Computed values

substitutional Ru on the Al site at the Σ5(310)[001] symmetric tilt grain boundary of CsCl-type NiAl, 3.86 solute atoms per nm² by PBEsol + Landauer transport (remark: the same calculation in r2SCAN missed its lab check on pure metals' clean boundaries; the solute changed the boundary's structure; may not be converged) → ΔγGB (specific resistance change from the clean GB) 0.301 fΩ m², specific resistance (resistance × area) 0.857 fΩ m², mean electron reflectivity 46.3 %, Landauer conductance per unit area 0.5400 ×10¹⁵ S/m²
methylated amorphous SiO2 (a model of SiOCH), with 2.8 Si-CH3 and 1.4 OH per nm², reaction O-H* + TiI4 → O-TiI3* + HI, 1.45 nm² cell, gas at 10 Pa by transition-state theory on optB88-vdW//r2SCAN+rVV10 (remark: r2SCAN+rVV10 missed its lab check on sticking probabilities; one patch of a glass that a learned potential made; the slab may have a lower form) → Arrhenius activation energy of the reaction from the adsorbed state at 250 °C 0.36 eV, log10 of the first-order rate constant for reaction of the adsorbed species, in s⁻¹, at 250 °C 8.9, common logarithm of the rate coefficient for the reverse process (per second) at 250 °C 6.2, log10 of the probability of reaction per gas-surface collision at 250 °C -1.9
wurtzite ZnO (space group P63mc), Cu on Zn's site next to a vacancy of O, charge +2, spin 1/2, about Cs symmetry, nucleus: Cu with 3 O at 1.85 to 1.89 Å, part of the defect and with the most spin by DD-PBE0 on HSE06 geometries (remark: not checked against measurements) → nuclear quadrupole coupling constant e²qQ/h of ⁶³Cu 40.0 MHz
regular In-O bond near the a-HfO2/a-In3GaZn2O8 interface, 2.3 Å into the amorphous In3GaZn2O8 from interface 1, total charge 0, reaction: among the atoms of In-O + HF, a step that breaks O-H and forms O-H by HISS (remark: one path at one site in one model; a more direct path may be much lower; not checked against measurements) → forward activation energy 1.60 eV, reverse barrier 1.13 eV
isolated Mo adatom on Cu(100) with 25% Mn in the top layer by transition-state theory on r2SCAN+rVV10 (remark: not checked against measurements; functionals disagree on its spin; the added element's arrangement is assumed; the prefactor is assumed, and may be tenfold off) → adatom-surface atom exchange rate per path at 25 °C 0.082 s⁻¹, adatom-surface atom exchange rate per path at 100 °C 63 s⁻¹, adatom-surface atom exchange rate per path at 250 °C 130000 s⁻¹, adatom-surface atom exchange rate per path at 400 °C 1e+07 s⁻¹
ZrAl (space group #63), site-exchange disorder, long-range order parameter 0.75, where 1 is ordered and 0 random, atoms at rest, averaged over directions by PBEsol + Kubo-Greenwood (remark: not checked against measurements; a cell changed shape, which a film might not allow) → ρ0 162 μΩ-cm
Ir(111)-(2×2) with 0.25 ML of O in fcc sites, intact adsorbed PH3, coverage 0.98 per nm² by r2SCAN on r2SCAN+rVV10 geometries (remark: at best metastable, as a reacted form is lower) → work function after adsorption 5.05 eV
bare Mo(110) surface, Si atom (in ClSi; bonded to Cl, and to 4 Mo of the surface; one of 2 alike) of reacted Si2Cl6 (split into 2 × ClSi (on Mo) and 4 × Cl (on Mo)), coverage 0.89 per nm² by r2SCAN ΔSCF on r2SCAN+rVV10 geometries (remark: its lab check passed, but had no case like this; other products may be lower) → silicon 2p3/2 electron binding energy below the Fermi level after calibration against a single experimental peak 99.40 eV
interstitial N at the coincidence interface of tetragonal WSi2(110) with Ti-terminated TiN(111), one solute atom per 0.71 nm², matched at 4:9 surface cells, rotated by 0.2°, TiN strained by 1.2% and 0.4% by r²SCAN (remark: not checked against measurements; an idealized interface, with no sites tried inside the TiN; the conductor would break within itself first) → fracture-surface segregation energy of an interstitial solute relative to bulk WSi2, solute on the WSi2 side (negative if bound) -4.75 eV
gaseous tetrakis(trifluorophosphine)platinum (Pt(PF3)4), Pt atom (bonded to 4 P), isolated molecule by RPBE ΔSCF on r2SCAN+rVV10 geometries (remark: its lab check passed, but lacked some of these elements; its calibration, in a metal, may not carry over; less sure for a transition metal in a compound) → Pt 4f7/2 BE (vs. E_vac, one-point calibration to experiment) 80.21 eV
surface reaction Ti(NH)Br3(ads) → Ti(HBr)NBr2(ads) on TiN(100) with N/Ti termination by harmonic transition-state theory on r2SCAN+rVV10//rev-vdW-DF2 (remark: the same calculation in rev-vdW-DF2 missed its lab check on barriers) → lg(k_fwd/s⁻¹) at 200 °C -14.6, lg(k_fwd/s⁻¹) at 300 °C -9.5, lg(k_fwd/s⁻¹) at 400 °C -6.0
OH-terminated amorphous Al2O3 (7.2 OH nm⁻²), Mo(CO)6 adsorbed on a full inhibitor layer of hexanethiol (bound by HexSH + OH* → C6H13S* + H2O; 4.5 per nm²), 1.11 nm² cell, gas at 10 Pa by transition-state theory on HSE06-D3(BJ)//r2SCAN+rVV10 (remark: not checked against measurements; one patch of a glass that a learned potential made; the slab has a lower form; with estimated vibrations) → common logarithm of the fraction of sites occupied by the intact molecule at equilibrium at 250 °C, disregarding reactions -8.6
indium gallium zinc oxide (space group #160), substitutional arsenic on the gallium site, ordered model, charge +2, no free-carrier scattering, averaged over directions by PBEsol (partly with r2SCAN force constants) + T-matrix and Boltzmann transport (remark: the same calculation in r2SCAN missed its lab check on dopants that give free carriers; the defect's scattering is probably a little low; the real, disordered material conducts heat much less well) → lattice thermal conductivity κL (300 K, 1e17 defects/cm³) 23.2 W/mK, κph (T = 300 K, n_def = 1 × 10¹⁸ cm⁻³) 23.2 W/mK, lattice thermal conductivity at 300 K for a defect concentration of 1 × 10¹⁹ cm⁻³ 22.9 W/mK, lattice thermal conductivity κL (300 K, 1e20 defects/cm³) 21.0 W/mK, kL (300 K, defect conc. 1e21 cm⁻³) 14.4 W/mK
one Sc atom on unsupported monolayer h-BN with a four-atom pore (one N and its three neighbours missing) by HSE06+rVV10 on r2SCAN+rVV10 geometries (remark: the same calculation in r2SCAN+rVV10 missed its lab check) → adsorption energy at the most stable site, relative to the isolated atom (positive = bound) 11.57 eV, energy at the top of the pass-through barrier, relative to the atom far from the sheet -11.58 eV, energy at the most stable site relative to an adatom on the pristine sheet -11.29 eV, ΔETS for passing through the sheet (ref. adatom on pristine sheet) -11.30 eV
Zn and Ti co-doped wurtzite AlN (16.7% and 16.7% of cation sites, respectively), (0001) film at -3% biaxial strain, one quasi-random Al32Zn8Ti8N48 cell by r2SCAN+rVV10 (remark: this method missed its lab check) → optical dielectric constant normal to the c-axis 5.29, ε∞,∥ 5.59
Br atom elimination from TaClBr4 upon gas-phase electron capture to leave the TaClBr3⁻ anion by PBE0-D3(BJ)//ωB97X-D3(BJ) (remark: not checked against measurements) → thermodynamic threshold energy at 0 K 0.91 eV
gaseous B(SiMe3)Cl2, name: dichloro(trimethylsilyl)borane by ωB97M-V//ωB97X-D3(BJ) → weight of the vertical-ionisation hole orbital outside the span of the occupied free-atom shells 5 %, rms radius of the hole orbital for vertical ionization 2.1 Å
ZB gallium arsenide, substitutional chromium on the gallium site, charge -1, 4 unpaired electrons, no free-carrier scattering, 1e20 defects/cm³ by HSE06 (partly with r2SCAN force constants) + T-matrix and Boltzmann transport (remark: the same calculation in r2SCAN missed its lab check on dopants that give free carriers; leaves out scattering by the defect's spin or reorientation; rough, as its electronic state depends on the k-points) → mean phonon-defect scattering rate τ⁻¹ at 0.5 THz from the mass perturbation VM alone 0.00067 ns⁻¹, mean phonon-defect scattering rate τ⁻¹ at 1 THz from the mass perturbation VM alone 0.013 ns⁻¹, mean phonon-defect scattering rate τ⁻¹ at 1.5 THz from the mass perturbation VM alone 0.091 ns⁻¹, mean phonon-defect scattering rate τ⁻¹ at 2 THz from the mass perturbation VM alone 0.66 ns⁻¹, mean phonon-defect scattering rate τ⁻¹ at 3 THz from the mass perturbation VM alone 3.6 ns⁻¹, mean phonon-defect scattering rate τ⁻¹ at 4 THz from the mass perturbation VM alone 0.54 ns⁻¹
InP (space group F-43m), S on P's site at the coherent twin boundary on (111), a rotation twin, charge +1, relative to its site in the bulk on the polar fault's lower-energy side by PBEsol on rescaled r2SCAN geometries (VASP) (remark: not checked against measurements; uncertain by about 0.005 eV from the potential step across the fault) → E_seg (hexagonal stacking, 1.3 Å from the fault midplane toward the cation face) -0.012 eV, relative energy of the site in a cubic-stacked layer 2.1 Å from the fault centre towards the anion-terminated face 0.014 eV
hexagonal tungsten carbide by r2SCAN + SOC (remark: not checked against measurements) → total Fermi surface area, summed over both spins 9.69 Å⁻², average Fermi velocity 5.18 ×10⁵ m/s, DOS at EF 0.137 states/(eV atom)
free-standing (001) slab of polar orthorhombic (Pca21) Hf0.5Zr0.5O2 with 6 cation layers, polar axis c, Hf and Zr in alternate planes, 1×2 cell, with 2 × (OH⁻ added on the positive face and H⁺ added on the negative face), doped with 1 Sr for Hf and 1 O vacancy per 53 Å² cell, dopants in the outermost cation layer at the polarization's negative face by r2SCAN on r2SCAN+rVV10 geometries (remark: not checked against measurements) → solution energy relative to rock-salt SrO and monoclinic HfO2 -1.522 eV per Sr
tetragonal rutile tin dioxide, substitutional ruthenium on the tin site, in its lowest form at each charge by HSE (remark: the supercell may bias an open shell's anisotropy; not checked against measurements) → (+1/0) charge transition level above the VBM at -1.5% hydrostatic volume change 1.388 eV, (+1/0) charge transition level above the VBM at +1.5% hydrostatic volume change 1.361 eV, ε(+1/0) − E_VBM at -2% biaxial (001) strain 1.364 eV, ε(+1/0) − E_VBM at +2% biaxial (001) strain 1.416 eV, ε(+1/0) − E_VBM under [100] uniaxial stress at -1% strain 1.374 eV, ε(+1/0) − E_VBM under [100] uniaxial stress at +1% strain 1.378 eV
decomposition of chemisorbed or physisorbed CHOH to surface-bound COH and H on Al/Rh-terminated RhAl(110) by rev-vdW-DF2 (remark: not checked against measurements) → ΔEr (each adsorbed species calculated separately) -0.24 eV
pristine RuAl(110), surface Ru atom (bonded to H, 6 Al and 4 Ru; level with the adsorbate-free surface's top heavy atom) beside reacted (benzene)(1,3-cyclohexadiene)ruthenium (split into C12H13Ru (on Al and Ru) and H (on Ru)), coverage 1.00 per nm² by r2SCAN on r2SCAN+rVV10 geometries (remark: other products may be lower) → net Bader charge of the ruthenium atom in the ground state -1.64 e, QTAIM charge of Ru in the presence of the core hole, including the hole's charge -1.51 e
gaseous RuH(chd)Cl(CO)2, chd: 1,3-cyclohexadiene by ωB97X-D3(BJ) → net dipole moment 5.37 D
Si(100)-(2×1), with one NH2 and one H on each dimer, and every NH2 on the same side of the row, band of the symmetric N-H stretch of NH2 bonded to Si (3 modes per cell) at the reacting site before the step N-H* + SiMe3(NMe2) → N-SiMe3* + HNMe2, 1.2 nm² cell by r2SCAN+rVV10 (remark: not checked against measurements; this method's intensities are noisy on Si and Ge, and weak ones by twofold or more) → integrated IR absorption intensity per cell, polarised along the surface normal 11 km/mol
the reaction CCHCH(O)CHCC* + O* → CCHCH(O)CCC* + OH* on Ru(10-11) by harmonic transition-state theory on rev-vdW-DF2 (remark: this method missed its lab check on barriers; the barrier may be too low, as DFT didn't follow the whole path) → log10 of the forward rate coefficient in s⁻¹ per surface site at 200 °C, for unit coverages of the reactants -3.9, log10 of the forward rate coefficient in s⁻¹ per surface site at 300 °C, for unit coverages of the reactants -0.9, log10 of the forward rate coefficient in s⁻¹ per surface site at 400 °C, for unit coverages of the reactants 1.3, lg(k_rev/s⁻¹) at 300 °C, site-normalised, unit coverages 5.9
OH-terminated amorphous HfO2 (6.7 OH nm⁻²), reaction [C4H10N]* + HfCl4 → Cl* + [C4H10N]HfCl3 at a full inhibitor layer of butylamine (bound by BuNH2 + OH* → C4H10N* + H2O; 4.2 per nm²), less one molecule per cell,, 1.19 nm² cell by rev-vdW-DF2//r2SCAN+rVV10 (remark: not checked against measurements; one patch of a glass that a learned potential made) → reaction energy including product desorption, relative to the separated reactants -0.23 eV
the aqueous cleavage of the Si-O bond of Si(OH)3-OSi(OH)3 (a cluster model of SiO2) by water, no further explicit waters, etchant at 1 mol/L, associative path by PBE0-D3(BJ)/SMD//B3LYP-D4 (remark: this method missed its lab check) → free energy of the pre-reaction complex with respect to the isolated reactants at 25 °C -0.7 kJ/mol, ΔG‡(TS1) vs. separated reactants (Si–O formation, 25 °C) 96.7 kJ/mol, Gibbs free energy of the intermediate (adduct) relative to the separated reactants at 25 °C 92.1 kJ/mol, ΔG_TS2 (Si-O breaking + H transfer, T = 25 °C, relative to the free reactants) 133.5 kJ/mol, product-complex free energy at 25 °C, referenced to the free reactants 21.2 kJ/mol
reaction Ni(CH3C(O)CHC(CH2)O)* → Ni* + CH3C(O)CHC(CH2)O* on Ni/Si-terminated NiSi(111) by rev-vdW-DF2 (remark: this method puts whole depositions too far uphill) → ΔEr (each adsorbed species calculated separately) -0.59 eV
TaCp2 adsorbed on Si-terminated TaSi2(10-12) by rev-vdW-DF2 → intra-adsorbate C–H bond length 1.18 Å
Cl-for-Si substitution at the (211) twin boundary in C11b MoSi2, one solute atom per 0.85 nm² by r²SCAN (remark: not checked against measurements) → E_seg at the most stable segregation site, relative to a substitutional site in bulk MoSi2 (negative if bound) -1.77 eV